We ran DFT-r2SCAN on tetragonal BaCe2MnS5 in I4/mcm, tetragonal and found that its depth of the other spin channel's band edge below the valence band maximum is 0.87 eV and its energy of the other spin channel's band edge above the conduction band minimum is 0.31 eV.
When triclinic C18H18Bi2Br6S4 in P-1, triclinic is calculated with DFT-HSE06, the theoretical E_g (direct) is 3.05 eV, the theoretical band gap in the presence of spin-orbit coupling is 2.20 eV and the theoretical smallest same-k valence-to-conduction gap with SOC is 2.28 eV.
When CaCr4O8 in R-3m is calculated with r2SCAN+U, the ω_p is 1.28 eV, the Fermi velocity v_F (rms) is 1.57 ×10⁵ m/s, the interconnect figure of merit ρλ is 54.5 ×10⁻¹⁶ Ω m², the minimum plasma frequency is 0.18 eV, the ω_p,max is 1.56 eV and the resistivity scaling figure of merit ρλ for the best axis is 37.0 ×10⁻¹⁶ Ω m².
We ran DFT-r2SCAN on tetragonal MgGa3 in I4/mmm, tetragonal and found that its principal component of the electric field gradient at the magnesium site is -0.09 ×10²¹ V/m², its η of the EFG at Mg is 0.00, its magnitude of the Mg quadrupole coupling constant is 0.441 MHz and its highest nuclear quadrupole resonance frequency of magnesium is 0.132 MHz.
We ran DFT-r2SCAN on hexagonal Ni2Si3 in P6_3/mmc, hexagonal and found that its reflectance (λ = 450 nm) is 49 %, its reflectance (λ = 550 nm) is 39 %, its reflectance (λ = 633 nm) is 42 % and its reflectance (λ = 650 nm) is 43 %.
We ran DFT-r2SCAN on orthorhombic zinc monoarsenide in Imm2, orthorhombic and found that its avg. Bader vol. (Zn) is 15.0 Å^3 and its avg. Bader vol. (As) is 25.7 Å^3.
We ran r2SCAN+U on rhombohedral Mn4CrF10 in R-3m, rhombohedral and found that its distance between the nearest chromium and fluorine atoms is 2.05 Å and its distance between the nearest manganese and fluorine atoms is 2.10 Å.
When tetragonal W2FeIr9 in P4/mmm, tetragonal is calculated with DFT-r2SCAN, the net magnetic moment μ is 0.00 μB/atom.
When hexagonal Zr2IrGa3 in P6_3/mmc, hexagonal is calculated with DFT-r2SCAN, the net magnetic moment μ is 0.24 μB/atom.
When WIrB4 in P-6m2 is calculated with DFT-r2SCAN, the avg. Bader vol. (W) is 12.6 Å^3, the avg. Bader vol. (Ir) is 14.9 Å^3 and the avg. Bader vol. (B) is 7.2 Å^3.
When orthorhombic Ta3GaC in Cmcm, orthorhombic is calculated with DFT-r2SCAN, the avg. Bader vol. (Ta) is 14.8 Å^3, the avg. Bader vol. (Ga) is 17.3 Å^3 and the avg. Bader vol. (C) is 11.2 Å^3.
When VCr2Pt9 in P4/mmm is calculated with DFT-r2SCAN, the incompressibility is 244 GPa.
When orthorhombic Pb4Zr2Sb2O13 in Imm2, orthorhombic is calculated with DFT-r2SCAN, the formation energy from the elements is -2.13 eV atom⁻¹.
We ran DFT-r2SCAN on cubic Y12Cu6Bi in Im-3, cubic and found that its volume per atom is 25.8 A^3/atom.
We ran DFT-r2SCAN on LaPS in Pnma and found that its volume per atom is 22.9 A^3/atom.
We ran DFT-r2SCAN on orthorhombic ScMgAuSn in Pmmm, orthorhombic and found that its ε″ (interband, 3 eV) is 13 and its ε″ (interband, 5 eV) is 7.6.
We ran DFT-r2SCAN on tetragonal Sr2Pd4CuSn3 in P-4m2, tetragonal and found that its product of resistivity and electron mean free path along the least favourable axis is 27.1 ×10⁻¹⁶ Ω m².
When monoclinic PuTiO5 in C2/m, monoclinic is calculated with DFT-r2SCAN, the distance between the nearest plutonium and oxygen atoms is 1.82 Å and the distance between the nearest titanium and oxygen atoms is 1.85 Å.
When Y2NiSn4 in Amm2 is calculated with DFT-r2SCAN, the number of electrons in occupied 4d states per Y atom is 2.2, the Y 4d-band center vs. E_F (occupied states) is -2.27 eV, the number of electrons in occupied 3d states per Ni atom is 9.0, the Ni 3d-band center vs. E_F (occupied states) is -2.16 eV, the number of electrons in occupied 5s states per Sn atom is 1.4 and the Sn 5s-band center vs. E_F (occupied states) is -7.67 eV.
When triclinic C11H19NO in P-1, triclinic is calculated with r2SCAN+rVV10, the magnitude of the N quadrupole coupling constant is 3.18 MHz and the highest nuclear quadrupole resonance frequency of nitrogen is 2.69 MHz.
We ran DFT-r2SCAN on orthorhombic HfNbAs2Te2 in Imm2, orthorhombic and found that its As–As nearest-neighbor distance is 2.65 Å, its distance between the nearest niobium and arsenic atoms is 2.72 Å, its distance between the nearest hafnium and arsenic atoms is 2.80 Å, its distance between the nearest niobium and tellurium atoms is 2.90 Å and its distance between the nearest hafnium and tellurium atoms is 2.93 Å.
We ran DFT-r2SCAN on orthorhombic CaAuGa2Al in Imm2, orthorhombic and found that its average Ca Bader charge is 1.43 e, its average Au Bader charge is -1.86 e, its average Ga Bader charge is -0.49 e and its average Al Bader charge is 1.41 e.
When triclinic CsNa3U4Mo2O20 in P-1, triclinic is calculated with DFT-r2SCAN, the incompressibility is 41 GPa.
We ran r2SCAN+rVV10 on rhombohedral YHBrCl in R3m, rhombohedral and found that its number of electrons in occupied 4d states per Y atom is 1.8, its number of electrons in occupied 1s states per H atom is 1.2, its DOS-weighted average of E − E_VBM over occupied H 1s states is -2.10 eV, its number of electrons in occupied 4p states per Br atom is 5.3, its DOS-weighted average of E − E_VBM over occupied Br 4p states is -1.82 eV and its number of electrons in occupied 3p states per Cl atom is 5.4.